{"compound": "ThSi2", "space_group": "P6/mmm, no. 191", "system": "neutral missing Th atom (VTh), 24 atoms per supercell", "method": "TM", "remark": "doubtful", "electronic density of states near the Fermi level (within about 0.4 eV) [states/eV per atom]": 0.609}